Relaxed structures from a DFT study of Cu on In's site at the P core of the Lomer edge dislocation in InP (F-43m)

They can include metastable forms and reference structures, such as a clean host or a free molecule. Learned potentials proposed many of the starting structures, and made any amorphous part.

The defect in the dipole's cell (CuIn279P280, charge -2), relaxed in r2SCAN:
560
Lattice="20.6708 -20.9767 -2.0937 20.6722 20.9767 2.0832 0 0 16.707" pbc="T T T"
In 20.692 -18.761 -0.006
P 22.855 -17.259 -0.006
P 18.72 -17.208 -0.006
In 21.257 -12.773 -0.005
In 25.394 -12.801 -0.006
In 17.198 -12.648 -0.005
In 13.116 -12.465 -0.014
P 23.345 -11.261 -0.006
P 27.553 -11.347 -0.007
P 19.277 -11.203 -0.004
P 11.015 -11.099 -0.003
P 15.219 -11.105 -0.004
In 8.95 -6.922 -0.003
In 13.091 -6.92 -0.004
In 17.188 -6.834 -0.003
In 21.205 -6.739 -0.005
In 25.367 -6.725 -0.007
In 29.585 -6.64 -0.007
In 33.795 -6.642 -0.009
P 11.02 -5.535 -0.002
P 6.932 -5.434 -0.002
P 15.11 -5.435 -0.003
P 19.126 -5.23 -0.004
P 23.239 -5.226 -0.005
P 27.421 -5.166 -0.01
P 35.967 -5.173 -0.009
P 31.692 -5.054 -0.009
In 9.653 -1.225 -0.003
In 12.392 -1.226 -0.002
In 1.561 -0.766 -0.001
In 5.722 -0.847 -0.001
In 16.325 -0.846 -0.004
In 20.487 -0.763 -0.006
In 24.71 -0.719 -0.01
In 38.684 -0.729 -0.012
In 34.367 -0.615 -0.014
In 29.047 -0.55 -0.01
In 29.923 2.726 1.967
In 33.443 2.757 2.047
P 20.225 -20.209 2.083
In 23.118 -15.783 2.083
In 18.992 -15.743 2.082
P 25.277 -14.311 2.082
P 21.105 -14.249 2.083
P 17.108 -14.082 2.084
In 19.293 -9.756 2.085
In 23.365 -9.756 2.082
In 27.55 -9.793 2.081
In 11.019 -9.699 2.083
In 15.211 -9.701 2.083
P 8.921 -8.324 2.087
P 13.118 -8.324 2.085
P 17.266 -8.257 2.085
P 25.453 -8.253 2.081
P 21.312 -8.221 2.084
P 29.622 -8.205 2.08
In 11.021 -4.128 2.086
In 7.063 -4.018 2.087
In 14.982 -4.017 2.086
In 18.904 -3.764 2.084
In 23.029 -3.735 2.083
In 36.109 -3.653 2.078
In 27.285 -3.642 2.076
In 31.679 -3.499 2.084
P 9.071 -2.576 2.086
P 12.972 -2.577 2.086
P 5.254 -2.28 2.088
P 16.791 -2.281 2.084
P 20.886 -2.222 2.082
P 25.055 -2.206 2.079
P 38.335 -2.208 2.078
P 29.379 -2.099 2.069
P 34.012 -2.112 2.076
In 8.503 2.009 2.087
In 13.546 2.008 2.085
In 4.206 2.182 2.088
In 17.843 2.183 2.083
In 22.032 2.218 2.079
In 26.134 2.256 2.064
In 37.263 2.255 2.073
P 11.022 3.209 2.086
P 6.457 3.612 2.087
P 15.589 3.612 2.085
P 19.862 3.718 2.083
P 23.999 3.77 2.078
P 27.83 4.078 2.059
P 35.56 4.073 2.074
P 31.678 4.48 2.054
In 8.944 8.013 2.087
In 13.102 8.012 2.086
In 17.325 8.174 2.084
In 21.463 8.201 2.083
In 25.53 8.303 2.063
In 29.585 8.504 2.063
P 11.023 9.608 2.086
P 15.164 9.629 2.085
P 19.374 9.714 2.085
P 23.451 9.762 2.079
P 27.49 9.873 2.081
In 25.529 14.139 2.081
In 17.353 14.245 2.085
In 21.515 14.232 2.084
P 19.478 15.749 2.084
P 23.591 15.746 2.083
P 30.574 1.402 4.141
In 31.684 5.804 4.149
In 20.693 -18.762 4.172
P 22.856 -17.259 4.171
P 18.721 -17.209 4.172
In 21.257 -12.773 4.172
In 25.394 -12.801 4.171
In 17.198 -12.65 4.173
In 13.121 -12.459 4.174
P 23.345 -11.261 4.171
P 27.553 -11.347 4.17
P 19.276 -11.204 4.173
P 11.018 -11.095 4.175
P 15.223 -11.101 4.173
In 8.95 -6.921 4.175
In 13.091 -6.92 4.174
In 17.187 -6.835 4.173
In 21.204 -6.739 4.172
In 25.366 -6.729 4.17
In 29.584 -6.646 4.17
In 33.801 -6.648 4.169
P 11.02 -5.535 4.174
P 6.932 -5.434 4.175
P 15.11 -5.435 4.174
P 19.125 -5.231 4.172
P 23.24 -5.226 4.172
P 27.421 -5.169 4.166
P 35.969 -5.173 4.167
P 31.695 -5.063 4.169
In 9.653 -1.225 4.174
In 12.393 -1.226 4.175
In 1.561 -0.767 4.176
In 5.722 -0.847 4.176
In 16.327 -0.846 4.173
In 20.49 -0.765 4.171
In 24.708 -0.73 4.167
In 38.687 -0.732 4.166
In 28.997 -0.635 4.163
In 34.393 -0.638 4.164
P 7.935 0.617 4.175
P 14.111 0.616 4.174
P 3.751 0.736 4.177
P 18.296 0.736 4.172
P 22.495 0.768 4.17
P 26.713 0.831 4.167
P 36.679 0.83 4.166
P 32.805 1.392 4.162
In 11.023 4.806 4.175
In 6.651 5.105 4.176
In 15.396 5.105 4.173
In 19.602 5.192 4.171
In 23.728 5.228 4.166
In 27.71 5.488 4.15
In 35.676 5.502 4.161
P 8.919 6.444 4.175
P 13.126 6.444 4.174
P 17.44 6.665 4.173
P 21.613 6.726 4.172
P 25.611 6.891 4.168
P 29.589 7.136 4.168
P 33.786 7.133 4.167
In 11.022 11.174 4.174
In 15.167 11.182 4.173
In 19.354 11.216 4.173
In 23.428 11.21 4.166
In 27.5 11.273 4.167
P 17.265 12.721 4.173
P 25.447 12.72 4.17
P 13.094 12.772 4.173
P 21.409 12.751 4.171
In 19.693 17.238 4.172
In 23.816 17.21 4.171
P 21.832 18.754 4.171
P 20.225 -20.209 6.261
In 23.118 -15.783 6.26
In 18.992 -15.743 6.262
P 25.277 -14.311 6.259
P 21.106 -14.249 6.26
P 17.108 -14.082 6.262
In 19.293 -9.756 6.261
In 23.365 -9.757 6.26
In 27.549 -9.794 6.259
In 11.019 -9.699 6.266
In 15.211 -9.701 6.264
P 8.921 -8.324 6.264
P 13.118 -8.324 6.262
P 17.266 -8.257 6.262
P 25.453 -8.254 6.259
P 21.312 -8.221 6.26
P 29.622 -8.206 6.258
In 11.021 -4.128 6.263
In 7.063 -4.018 6.264
In 14.982 -4.017 6.262
In 18.904 -3.765 6.26
In 23.028 -3.735 6.26
In 27.276 -3.655 6.259
In 36.112 -3.657 6.257
In 31.685 -3.507 6.258
P 9.071 -2.576 6.262
P 12.972 -2.577 6.263
P 5.254 -2.28 6.264
P 16.791 -2.281 6.261
P 20.886 -2.222 6.26
P 25.055 -2.205 6.26
P 38.335 -2.208 6.256
P 29.373 -2.109 6.259
P 34.014 -2.112 6.257
In 8.503 2.009 6.264
In 13.546 2.008 6.262
In 4.207 2.182 6.265
In 17.844 2.182 6.261
In 22.03 2.214 6.26
In 26.125 2.248 6.259
In 37.269 2.252 6.256
In 29.921 2.75 6.257
In 33.459 2.76 6.258
P 11.022 3.209 6.263
P 6.457 3.612 6.264
P 15.59 3.612 6.262
P 19.864 3.717 6.261
P 23.999 3.767 6.26
P 27.819 4.077 6.258
P 35.569 4.076 6.257
P 31.689 4.478 6.258
In 8.944 8.012 6.263
In 13.102 8.012 6.262
In 17.324 8.173 6.261
In 21.462 8.199 6.26
In 25.518 8.318 6.259
In 29.586 8.516 6.258
P 11.023 9.607 6.263
P 15.164 9.629 6.262
P 19.373 9.713 6.261
P 23.442 9.77 6.259
P 27.487 9.876 6.259
In 25.528 14.139 6.259
In 17.354 14.244 6.261
In 21.517 14.229 6.26
P 19.48 15.748 6.261
P 23.591 15.746 6.26
In 20.691 -18.761 8.35
P 22.855 -17.259 8.348
In 21.257 -12.773 8.349
In 25.394 -12.801 8.348
P 23.345 -11.261 8.348
P 27.553 -11.347 8.347
P 19.277 -11.203 8.349
In 17.188 -6.834 8.349
In 21.205 -6.739 8.348
In 25.366 -6.729 8.348
In 29.584 -6.646 8.346
In 33.8 -6.648 8.345
P 19.126 -5.229 8.349
P 23.24 -5.226 8.348
P 35.969 -5.173 8.346
P 31.695 -5.063 8.346
In 38.687 -0.732 8.346
In 34.393 -0.637 8.349
P 18.296 0.736 8.35
P 36.679 0.83 8.346
P 17.44 6.665 8.35
P 21.613 6.726 8.349
P 25.611 6.891 8.35
P 29.589 7.135 8.349
P 33.786 7.132 8.347
In 19.355 11.216 8.35
P 17.266 12.721 8.35
P 25.447 12.72 8.348
P 21.409 12.751 8.35
In 19.694 17.237 8.349
In 23.816 17.209 8.348
P 21.832 18.754 8.348
P 18.72 -17.209 8.35
In 17.198 -12.648 8.351
In 13.116 -12.465 8.361
P 11.015 -11.099 8.352
P 15.219 -11.104 8.351
In 8.95 -6.922 8.353
In 13.091 -6.92 8.351
P 11.02 -5.535 8.351
P 6.933 -5.434 8.352
P 15.11 -5.435 8.351
P 27.421 -5.169 8.351
In 9.653 -1.225 8.351
In 12.393 -1.226 8.352
In 1.561 -0.767 8.354
In 5.722 -0.847 8.353
In 16.327 -0.846 8.35
In 20.49 -0.765 8.35
In 24.708 -0.73 8.352
In 28.997 -0.635 8.354
P 7.935 0.617 8.352
P 14.111 0.616 8.351
P 3.751 0.736 8.354
P 22.494 0.768 8.35
P 26.713 0.832 8.352
P 30.574 1.402 8.374
P 32.806 1.392 8.354
In 11.023 4.806 8.351
In 6.651 5.105 8.353
In 15.396 5.105 8.35
In 19.602 5.192 8.35
In 23.728 5.228 8.354
In 27.71 5.488 8.367
In 35.676 5.502 8.353
In 31.684 5.804 8.367
P 8.919 6.444 8.352
P 13.126 6.444 8.351
In 11.022 11.172 8.351
In 15.168 11.18 8.351
In 23.429 11.21 8.353
In 27.5 11.273 8.35
P 13.096 12.769 8.351
P 20.225 -20.21 10.438
In 23.118 -15.783 10.437
In 18.991 -15.742 10.44
P 25.278 -14.311 10.436
P 21.106 -14.249 10.437
P 17.11 -14.08 10.438
In 19.294 -9.755 10.438
In 23.365 -9.756 10.437
In 27.55 -9.793 10.435
In 11.019 -9.702 10.443
In 15.213 -9.699 10.437
P 8.921 -8.325 10.44
P 13.118 -8.325 10.439
P 17.268 -8.255 10.437
P 25.453 -8.253 10.437
P 21.313 -8.22 10.437
P 29.622 -8.204 10.436
In 11.021 -4.128 10.44
In 7.063 -4.018 10.441
In 14.982 -4.017 10.439
In 18.904 -3.765 10.438
In 23.029 -3.735 10.437
In 36.109 -3.653 10.435
In 27.285 -3.642 10.441
In 31.679 -3.499 10.432
P 9.071 -2.576 10.439
P 12.972 -2.578 10.44
P 5.254 -2.28 10.441
P 16.791 -2.281 10.439
P 20.886 -2.222 10.439
P 25.055 -2.206 10.44
P 38.335 -2.208 10.434
P 29.379 -2.099 10.448
P 34.012 -2.112 10.437
In 8.503 2.009 10.441
In 13.546 2.008 10.439
In 4.206 2.182 10.442
In 17.843 2.183 10.438
In 22.031 2.218 10.441
In 37.263 2.255 10.439
P 11.022 3.209 10.44
P 6.457 3.612 10.441
P 15.589 3.612 10.439
P 19.862 3.718 10.439
P 23.999 3.77 10.442
P 35.56 4.073 10.44
In 8.944 8.012 10.44
In 13.102 8.012 10.439
In 17.325 8.173 10.439
In 21.463 8.201 10.438
P 11.023 9.607 10.44
P 15.164 9.629 10.439
P 19.374 9.714 10.437
P 23.451 9.762 10.44
P 27.49 9.873 10.437
In 25.529 14.139 10.437
In 17.354 14.244 10.438
In 21.515 14.232 10.437
P 19.479 15.749 10.438
P 23.591 15.746 10.437
In 26.134 2.256 10.455
In 29.923 2.725 10.547
In 33.443 2.757 10.47
P 27.83 4.078 10.458
P 31.677 4.479 10.462
In 25.53 8.303 10.455
In 29.585 8.504 10.453
In 20.685 -18.76 12.526
P 22.852 -17.26 12.525
P 18.711 -17.209 12.526
In 21.259 -12.772 12.526
In 25.395 -12.801 12.524
In 17.201 -12.647 12.527
In 13.128 -12.458 12.527
P 23.346 -11.261 12.525
P 27.554 -11.346 12.524
P 19.28 -11.202 12.526
P 11.017 -11.102 12.528
P 15.228 -11.097 12.527
In 8.95 -6.922 12.529
In 13.092 -6.921 12.527
In 17.188 -6.835 12.527
In 21.205 -6.739 12.525
In 25.367 -6.725 12.525
In 29.585 -6.64 12.523
In 33.795 -6.642 12.523
P 11.021 -5.536 12.528
P 6.932 -5.435 12.529
P 15.11 -5.435 12.527
P 19.125 -5.231 12.526
P 23.24 -5.226 12.525
P 27.421 -5.166 12.527
P 35.968 -5.173 12.523
P 31.692 -5.054 12.525
In 9.653 -1.225 12.528
In 12.392 -1.226 12.529
In 1.561 -0.766 12.531
In 5.722 -0.847 12.53
In 16.325 -0.846 12.527
In 20.487 -0.762 12.528
In 24.711 -0.718 12.53
In 38.684 -0.729 12.523
In 29.047 -0.551 12.528
In 34.367 -0.616 12.527
P 7.935 0.617 12.529
P 14.11 0.616 12.528
P 3.751 0.736 12.53
P 18.293 0.736 12.526
P 22.489 0.768 12.527
P 26.707 0.828 12.53
P 36.676 0.827 12.522
P 32.762 1.381 12.537
In 11.023 4.806 12.528
In 6.651 5.105 12.53
In 15.396 5.106 12.527
In 19.604 5.193 12.528
In 23.733 5.237 12.537
In 35.676 5.507 12.532
P 8.919 6.444 12.529
P 13.125 6.444 12.528
P 17.44 6.665 12.527
P 21.613 6.729 12.525
P 25.641 6.867 12.536
P 29.59 7.113 12.525
P 33.779 7.125 12.529
In 11.022 11.174 12.528
In 15.166 11.182 12.528
In 19.354 11.217 12.526
In 23.426 11.212 12.525
In 27.501 11.27 12.528
P 17.265 12.721 12.527
P 25.448 12.719 12.524
P 13.094 12.772 12.529
P 21.407 12.753 12.525
In 19.693 17.238 12.526
In 23.816 17.21 12.525
P 21.832 18.754 12.526
In 27.733 5.42 12.629
In 31.69 5.767 12.611
P 30.525 1.512 12.72
P 20.225 -20.21 14.614
In 23.117 -15.783 14.613
In 18.991 -15.742 14.612
P 25.277 -14.311 14.613
P 21.106 -14.249 14.613
P 17.11 -14.08 14.615
In 19.294 -9.755 14.615
In 23.366 -9.755 14.613
In 27.55 -9.791 14.612
In 11.019 -9.702 14.613
In 15.213 -9.698 14.617
P 8.921 -8.325 14.617
P 13.118 -8.325 14.616
P 17.268 -8.255 14.616
P 25.453 -8.252 14.613
P 21.313 -8.22 14.614
P 29.622 -8.203 14.612
In 11.021 -4.129 14.616
In 7.063 -4.018 14.617
In 14.982 -4.017 14.616
In 18.903 -3.765 14.614
In 23.03 -3.734 14.613
In 36.103 -3.65 14.61
In 27.291 -3.631 14.612
In 31.662 -3.484 14.611
P 9.071 -2.576 14.616
P 12.972 -2.578 14.617
P 5.253 -2.28 14.618
P 16.791 -2.281 14.615
P 20.885 -2.223 14.614
P 25.053 -2.207 14.613
P 38.334 -2.209 14.609
P 29.371 -2.083 14.613
P 34.008 -2.112 14.611
In 8.502 2.01 14.617
In 13.546 2.01 14.616
In 4.204 2.183 14.619
In 17.846 2.185 14.614
In 22.049 2.226 14.614
In 26.218 2.314 14.613
In 37.243 2.261 14.609
Cu 29.969 2.69 14.609
In 33.382 2.801 14.611
P 11.021 3.209 14.617
P 6.455 3.612 14.618
P 15.59 3.612 14.616
P 19.867 3.717 14.615
P 24.019 3.773 14.614
P 28.087 3.921 14.612
P 35.536 4.073 14.611
P 31.485 4.348 14.611
In 8.944 8.013 14.617
In 13.101 8.013 14.616
In 17.323 8.174 14.615
In 21.461 8.201 14.614
In 25.518 8.308 14.612
In 29.586 8.496 14.612
P 11.023 9.608 14.617
P 15.163 9.63 14.616
P 19.372 9.715 14.615
P 23.444 9.768 14.613
P 27.49 9.869 14.612
In 25.528 14.139 14.612
In 17.353 14.245 14.615
In 21.515 14.231 14.614
P 19.479 15.749 14.614
P 23.591 15.746 14.613
P 30.526 1.512 16.5
In 27.732 5.42 16.595
In 31.689 5.766 16.612
P 7.935 0.617 16.706
P 14.109 0.616 16.704
P 3.751 0.736 16.707
P 18.293 0.736 16.702
P 22.489 0.768 16.7
P 26.707 0.827 16.696
P 36.676 0.827 16.697
P 32.763 1.382 16.686
In 11.023 4.806 16.705
In 6.651 5.105 16.706
In 15.396 5.106 16.703
In 19.604 5.194 16.701
In 23.733 5.237 16.69
In 35.676 5.507 16.689
P 8.919 6.444 16.705
P 13.125 6.444 16.704
P 17.44 6.665 16.703
P 21.613 6.729 16.703
P 25.641 6.867 16.689
P 29.59 7.112 16.698
P 33.778 7.125 16.692
In 11.021 11.175 16.705
In 15.166 11.183 16.704
In 19.354 11.217 16.703
In 23.426 11.212 16.701
In 27.501 11.27 16.697
P 17.265 12.721 16.704
P 25.448 12.719 16.701
P 13.094 12.773 16.705
P 21.407 12.752 16.703
In 19.692 17.238 16.703
In 23.815 17.21 16.702
P 21.832 18.754 16.702
